First-principles data

[DFT-r2SCAN] intermetallic PdPt5 [C2/m]: volume = 15.2 Å³/atom
[MACE-MPA-0 (machine-learned potential)] Ca2LaYIn4Si4 [C2/m]: volume = 25.0 Å³/atom
[rev-vdW-DF2] Cr2S3Se [P3m1]: volume = 16.8 Å³/atom
[DFT-PBEsol] calcium copper bromide CaCuBr6 [R-3]: volume = 26.7 Å³/atom
[SevenNet-l3i5+D3(BJ) (machine-learned potential)] In3GaSe3S [R3m]: volume = 27.5 Å³/atom
[DFT-HSE06] intermetallic MnNbZn6 [P4/mmm]: volume = 15.1 Å³/atom
[MEAM (force field)] Co3Ni [R-3m], +1.5% biaxial strain in the (0001) plane: volume = 11.2 Å³/atom
[DFT-r2SCAN] Mg3Ag2P2S [P4/mmm], at 4 GPa: volume = 17.1 Å³/atom